Computed values

Within r²SCAN, a substitutional In impurity at the Si site (site 2 of 3) in GeSi3C4 (space group No. 156) (x_In = 16.7%) (remark: doubtful) is found to have a total magnetization of the cell of 0.237 μB and a highest spin moment of any atom of 0.082 μB.